crystal	space group	system	functional	remark	result	measured
LaAuO3	P21/m	Zn substituting for Au, 1 in 6	r2SCAN+rVV10	-	M_tot per cell 1 μ_B; maximum atom-resolved spin moment 0.238 μ_B	-
YBiSe	P4/nmm	-	AM05	doubtful: it includes the strain energy of another functional's geometry	formation energy from the elements -1.26 eV/atom	-
CaTaN₂ (101̄0) surface	#166	9.1 Å thick film	r2SCAN	-	average nearest-neighbor distance ⟨dNN⟩ 2.090 Å; extent of the slab's atomic coordinates along the surface normal 8.512 Å; minimum distance between any two atoms 1.810 Å	-
ordered InP₀.₅Sb₀.₅	#122	-	GAM	-	formation energy from the elements -0.03 eV/atom	-
alpha-BaZrP₂O₈	-	-	HISS	-	calculated maximum bandgap in the neighbourhood of the Fermi energy 7.155 eV; calculated energy separation between the highest filled and lowest empty states 7.155 eV	-
Rh₅Cu (110) surface	#123	7.6 Å thick film	LDA	doubtful: it includes the strain energy of another functional's geometry	surface energy per unit area 2.90 J m-2	-
CaYSc2Se4	P2/m	neutral Y interstitial, 32-atom cell, from the pure elements	LDA	doubtful: it includes the strain energy of another functional's geometry	formation energy 2.70 eV	-
lithium manganese(III) oxide	#70	Zn-on-Li substitution, 1 out of 8	optPBE-vdW	doubtful: it includes the strain energy of another functional's geometry	substitutional energy 2.86 eV	-
ordered In₀.₆₂₅Al₀.₃₇₅As	#8	Fe-on-Al substitution (site 2 of 3), 1 out of 6	PBEsol	doubtful	substitutional energy 2.21 eV	-
trinickel aluminide (001) surface	#59	12.8 Å thick film	PET-MAD-S 1.6 (machine-learned potential)	-	surface energy per unit area 2.18 J m-2	-
Y3LuSc4In4O2	Amm2	-	r2SCAN	-	near-Fermi-level density of states (DOS, window half-width ≈ 0.4 eV) 0.491 states/eV per atom; excess enthalpy over a mechanical mixture of I4/mmm Y₂Sc₂In₂O and I4/mmm Lu₂Sc₂In₂O 1.137 meV atom⁻¹	-
WCoNi2	I4/mmm	(100) surface, 3.5 Å film	HSE03	doubtful: it includes the strain energy of another functional's geometry	surface energy per unit area 2.88 J m-2	-
ordered Mg₀.₄Zn₀.₆Te (100) surface	#119	6.6 Å thick film	PET-OMat-S (machine-learned potential)	-	surface energy per unit area 0.28 J m-2	-
tungsten digermanide	#139	Cr-on-Ge substitution, 1 out of 18	r2SCAN	-	near-Fermi-level density of states (DOS, window half-width ≈ 0.4 eV) 0.285 states/eV per atom; degree of spin polarisation around EF 24.27 %; M_tot per cell 2.692 μ_B; maximum atom-resolved spin moment 3.164 μ_B	-
PbTi₃O₇	#11	Sn-on-Pb substitution, 1 out of 4	optB86b-vdW	-	calculated maximum bandgap in the neighbourhood of the Fermi energy 1.615 eV; calculated energy separation between the highest filled and lowest empty states 1.615 eV	-
chalcopyrite zinc silicon arsenide	-	-	GLLB-SC	-	directionally averaged hole effective mass (harmonic mean) 0.201 m0	-
Al₅P₂As₂Sb (112̄0) surface	#160	8.0 Å thick film	PBEsol	-	ionization potential (IP) 5.21 eV	-
CuGaSn	#166	-	PBEsol	-	cell volume per atom 18.8 Å3/atom	-
CaSb (112̄0) surface	#194	14.2 Å thick film	LDA	doubtful: the k-mesh, or the interpolation on it, may be too coarse	surface energy per unit area 0.67 J m-2	-
H₂MnOCl₂	#62	-	PBEsol+SOC	-	net magnetization 0.83 Bohr magnetons per atom	-
TiNbRu₆	#123	neutral Ti-on-Ru antisite (next to 8 Ru and 4 Ti), 32-atom supercell, referenced to the pure elements	PBEsol	-	formation energy -0.66 eV	-
Zr₂ZnAl	#139	-	PET-OMat-S (machine-learned potential)	without LO-TO splitting	maximum zone-center phonon frequency (no LO-TO splitting) 297 cm⁻¹	-
ordered GeSe₀.₅Te₀.₅	#26	nanosheet, N = 2 layers	rev-vdW-DF2	doubtful: the cells may differ in a second way, such as a distortion that only some of them made, so their differences needn't come from the stated change	ionization potential (IP) 4.54 eV	-
In6Se3S5	R3m	Pb substituting for In (next to 4 S), 1 in 12	PBEsol	-	substitutional energy -0.15 eV	-
CdZnGeO₄	#8	neutral Ge monovacancy (6-fold site), 28-atom supercell, referenced to the pure elements	HSE06	doubtful: it includes the strain energy of another functional's geometry	formation energy 11.20 eV	-
ordered BaSe₀.₅Te₀.₅ (010) surface	#59	6.8 Å thick film	SCAN+rVV10	-	electron affinity χ 2.18 eV	-
MnNi3Ga	C2/c	(010) surface, 12.9 Å film	HSE06	-	net magnetization 1.11 Bohr magnetons per atom	-
InGaTe₃ (010) surface	#14	8.1 Å thick film	WC	doubtful: it includes the strain energy of another functional's geometry	surface energy per unit area 0.16 J m-2	-
Nb₄Mo₃Ru₂ (0001) surface	#164	8.2 Å thick film	rVV10	doubtful: it includes the strain energy of another functional's geometry	surface energy per unit area 3.55 J m-2	-
ScFe₆Ga₆	#12	Si-on-Ga substitution (site 2 of 3), 1 out of 12	HSE06	-	near-Fermi-level density of states (DOS, window half-width ≈ 0.4 eV) 0.353 states/eV per atom; degree of spin polarisation around EF -18.83 %; M_tot per cell 30.1 μ_B; maximum atom-resolved spin moment 2.871 μ_B	-
BiNO4	Aem2	-	HSE06+D3	-	lattice parameter a 9.797 Å; unit-cell edge length b 5.739 Å; lattice constant c 5.800 Å; density 5.845 g/cm3; average nearest-neighbor distance ⟨dNN⟩ 1.564 Å; mean interlayer d-spacing 9.797 Å	BiNO4 (phase not stated): density 4.93 g/cm³ (298 K)
Sc₂Zr₂Se₃S₃	#6	-	PBEsol	-	longitudinal wave speed cL in a polycrystal 4.585 km/s; shear sound speed (polycrystalline) 2.848 km/s; ΘD (elastic) 332.9 K	-